DFT results

first transition state in the aqueous cleavage of the Si-O bond of Si(OH)-O at a corner of the prism Si6O9, on the edge between its two triangles, whose other corners bear H (a cluster model of SiO2) by HF with H3O⁺, 3 further explicit waters, etchant at 1 mol/L, its parts already together, associative path; at this point: Si-F forms and H transfer
functional: B3LYP-D4/C-PCM
interatomic distance r(Si-O) for the bond to the departing group: 1.638 Å
magnitude of the imaginary vibrational frequency: 234 1/cm
interatomic distance r(Si-F) for the developing bond: 2.167 Å
angle between the forming bond and the leaving-group bond: 82 degrees

the product complex of the gas-phase ligand exchange Si(OCH3)4 + AlH3 → SiH(OCH3)3 + AlH2(CH3O), singlet
functional: ωB97X-D3(BJ)
r_Si–O (bond cleaved in the reaction): 1.90 Å
Mayer bond order for the silicon–oxygen bond that undergoes cleavage in the reaction: 0.60
r_Al–H (bond cleaved in the reaction): 3.71 Å
Mayer bond order for the aluminum–hydrogen bond that undergoes cleavage in the reaction: 0.00
Si-H internuclear distance for the bond formed in going from reactants to products: 1.49 Å
Mayer bond order of the Si–H bond formed in the reaction: 0.98

second intermediate in the aqueous cleavage of the Si-O bond of Si(OSiH3)2Cl-OSiH3 (a cluster model of SiO2) by HF with H3O⁺, 3 further explicit waters, etchant at 1 mol/L, its parts already together, associative path; at this point: adduct
functional: B3LYP-D4/C-PCM
interatomic distance r(Si-O) for the bond to the departing group: 1.851 Å
Si–F distance to the incoming group: 1.619 Å
angle between the newly formed bond and the leaving-group bond: 88 degrees

first transition state in the aqueous cleavage of the Si-O bond of SiF3-OAs(OH)2 (a cluster model of arsenic-doped oxide) by HF2⁻, 3 further explicit waters, etchant at 1 mol/L, associative path; at this point: Si-O forms and H transfer
functional: B3LYP-D4/C-PCM
interatomic distance r(Si-O) for the bond to the departing group: 1.584 Å
magnitude of the imaginary vibrational frequency: 45 1/cm
interatomic distance r(Si-O) for the developing bond: 2.699 Å
angle between the forming bond and the leaving-group bond: 79 degrees

the intermediate in the aqueous cleavage of the Si-O bond of SiH(OH)2-OSiH3 (a cluster model of hydrogen silsesquioxane) by water, 3 further explicit waters, in pure water, associative path; at this point: adduct
functional: B3LYP-D4/C-PCM
interatomic distance r(Si-O) for the bond to the departing group: 1.829 Å

first intermediate in the aqueous cleavage of the Si-O bond of SiF3-OB(OH)3⁻ (a cluster model of borosilicate glass) by acid hydrolysis with H3O⁺, 3 further explicit waters, etchant at 1 mol/L, associative path; at this point: adduct
functional: B3LYP-D4/C-PCM
interatomic distance r(Si-O) for the bond to the departing group: 1.607 Å

first transition state in the aqueous cleavage of the Si-O bond of SiF2-O in the ring SiF2O(SiH2O)3 (a cluster model of SiO2) by water (helped by H3PO4), 3 further explicit waters, etchant at 1 mol/L, associative path; at this point: Si-O forms
functional: B3LYP-D4/C-PCM
interatomic distance r(Si-O) for the bond to the departing group: 1.619 Å
magnitude of the imaginary vibrational frequency: 104 1/cm
interatomic distance r(Si-O) for the developing bond: 2.209 Å
angle between the forming bond and the leaving-group bond: 82 degrees

second transition state for Si–O bond breaking in aqueous SiO2 etching by H2O with the aid of H3PO4 (cluster model SiF3-OSi(OH)3), 3 further explicit waters, etchant at 1 mol/L, associative path; at this point: Si-O forms
functional: B3LYP-D4/C-PCM
interatomic distance r(Si-O) for the bond to the departing group: 1.658 Å
magnitude of the imaginary vibrational frequency: 70 1/cm
interatomic distance r(Si-O) for the developing bond: 2.945 Å
angle between the forming bond and the leaving-group bond: 78 degrees

third transition state in the aqueous cleavage of the Si-O bond of Si(OSiH3)F2-OSiH3 (a cluster model of SiO2) by F⁻, 3 further explicit waters, etchant at 1 mol/L, associative path; at this point: 3 H transfers
functional: B3LYP-D4/C-PCM
interatomic distance r(Si-O) for the bond to the departing group: 1.827 Å
magnitude of the imaginary vibrational frequency: 606 1/cm

second intermediate in the aqueous cleavage of the Si-O bond of Si(OH)3-OAl(OH)3⁻ (a cluster model of a silicate of Al) by HF2⁻, 3 further explicit waters, etchant at 1 mol/L, associative path; at this point: adduct
functional: B3LYP-D4/C-PCM
remark: continuum solvation is poor at so high a charge
interatomic distance r(Si-O) for the bond to the departing group: 1.863 Å
Si–F distance to the incoming group: 1.718 Å
angle between the newly formed bond and the leaving-group bond: 177 degrees

first transition state in the aqueous cleavage of the Si-O bond of Si(OH)3-OH by HCl, 3 further explicit waters, etchant at 1 mol/L, its parts already together, associative path; at this point: Si-Cl forms and 2 H transfers
functional: B3LYP-D4/C-PCM
interatomic distance r(Si-O) for the bond to the departing group: 1.744 Å
magnitude of the imaginary vibrational frequency: 105 1/cm
interatomic distance r(Si-Cl) for the developing bond: 2.697 Å
angle between the forming bond and the leaving-group bond: 179 degrees

third intermediate in the aqueous cleavage of the Si-O bond of Si(OSiH3)F2-OSiH3 (a cluster model of SiO2) by water (helped by ethylenediamine), 3 further explicit waters, etchant at 1 mol/L, associative path; at this point: adduct
functional: B3LYP-D4/C-PCM
interatomic distance r(Si-O) for the bond to the departing group: 1.669 Å

third transition state in the aqueous cleavage of the Si-O bond of SiF3-OAs(OH)2 (a cluster model of arsenic-doped oxide) by HF with H3O⁺, 3 further explicit waters, etchant at 1 mol/L, its parts already together, associative path; at this point: Si-O forms
functional: B3LYP-D4/C-PCM
interatomic distance r(Si-O) for the bond to the departing group: 1.755 Å
magnitude of the imaginary vibrational frequency: 65 1/cm
interatomic distance r(Si-O) for the developing bond: 2.954 Å
angle between the forming bond and the leaving-group bond: 70 degrees

the first intermediate in the aqueous cleavage of the Si-O bond of SiF3-OSiH3 (a cluster model of SiO2) by water, 3 further explicit waters, in pure water, associative path; at this point: adduct
functional: B3LYP-D4/C-PCM
interatomic distance r(Si-O) for the bond to the departing group: 1.646 Å

intermediate in the aqueous cleavage of the Si-O bond of Si(OH)2F-OH by F⁻, 3 further explicit waters, etchant at 1 mol/L, associative path; at this point: adduct
functional: B3LYP-D4/C-PCM
interatomic distance r(Si-O) for the bond to the departing group: 1.685 Å

second transition state in the aqueous cleavage of the Si-O bond of Si(OH)3-OGe(OH)3 (a cluster model of SiGe's oxide) by H3PO4, 3 further explicit waters, etchant at 1 mol/L, associative path; at this point: Si-O breaks and H transfer
functional: B3LYP-D4/C-PCM
interatomic distance r(Si-O) for the bond to the departing group: 1.920 Å
magnitude of the imaginary vibrational frequency: 629 1/cm